r2SCAN gives LiMn2Te2I (Cmc21) a highest magnetic moment on any atom of 4.38 μB, a μ0M of 0.00 T and an energy by which FM order is favored over the best competing order of -61 meV per magnetic atom.